Computed values

1. W diffusion along the (11-21)[1-100] symmetric tilt grain boundary in hcp Ru: PBEsol (remark: the same calculation in r2SCAN missed its lab check) E$_{m}$ of the substitutional W–Ru vacancy pair along [1-100] 1.56 eV, E$_{m}$ of the substitutional W–Ru vacancy pair along [11-2-6] 1.56 eV